transition state of the gas-phase ligand exchange Cu(dmap)2 + SiH(CH3)3 → CuH(dmap) + Si(CH3)3(OCH(CH2N(CH3)2)(CH3)), doublet path; dmap: 1-dimethylamino-2-propoxide / ωB97X-D3(BJ) / d(Cu–O) of the breaking bond 1.96 angstrom / Mayer bond order for the Cu-O bond being cleaved 0.72 / d(Si–H) of the breaking bond 1.67 angstrom / Mayer bond order for the Si-H bond being cleaved 0.52 / Cu···H separation in the nascent bond 1.67 angstrom / Mayer bond order (MBO) of the Cu–H bond being formed 0.42
product complex of the gas-phase protolysis Cu(hfac)(cod) + HI → Cu(cod)I + Hhfac, singlet; Hhfac: hexafluoroacetylacetone (enol), cod: 1,5-cyclooctadiene, hfac: hexafluoroacetylacetonate / ωB97X-D3(BJ) / Cu–O distance (bond broken in the reaction) 2.24 angstrom / Mayer bond order of the Cu–O bond broken in the reaction 0.13 / H–I distance (bond broken in the reaction) 2.57 angstrom / Mayer bond order of the H–I bond broken in the reaction 0.17 / Cu-I bond distance (bond that forms during the reaction) 2.49 angstrom / Mayer bond order of the Cu–I bond formed in the reaction 0.77